First-principles data

An Al atom occupying a Sn lattice site in NaPSn [P63mc] (site fraction 1/8) was studied in MACE-MPA-0 (machine-learned potential), where its substitution energy equals 0.01 eV. Cu substituting for Ni in Co3NiSi8 [Pm-3m] (1 in 4) was studied in PW91 (remark: doubtful), where its density of states within about 0.4 eV of the Fermi level equals 0.266 states/eV per atom. A neutral Se-site vacancy (6-fold site) in a sheet of Sb2Se2Te (-1.5% in-plane biaxial strain, 35-atom supercell) was studied in HSE06@PBE, where its theoretical widest gap near the Fermi level equals 0.618 eV and its theoretical gap between filled and empty levels equals 0.527 eV. Within PET-OMat-S (machine-learned potential), HfN8Si3Zr2 [P1] is found to have a bulk modulus of 153 GPa. Within DFT-PBEsol, an ultrathin sheet of GeSSeSn is found to have a mean distance to the nearest neighbour of 2.520 Å, a height between the outermost atoms of 2.886 Å, a lattice constant a of 5.755 Å, a lattice constant b of 8.981 Å, a mean distance from Sn to its 3 nearest neighbours of 2.729 Å and a mean distance from Ge to its 3 nearest neighbours of 2.556 Å. A B atom occupying a Be lattice site in chalcopyrite BeGeP2 (site fraction 1/8) was studied in DFT (LDA) (remark: doubtful: it includes the strain energy of another functional's geometry), where its substitution energy equals 0.95 eV. Within PBE+D3(BJ), an ultrathin sheet of GaIn3Se3Te [Cm] (N = 2 layers) (remark: doubtful) is found to have an ionization energy of 5.63 eV. Within PBE+D2, the Al2AsP(11-20) surface [P3m1] (slab thickness = 11.9 Å) is found to have an ionization energy of 5.47 eV.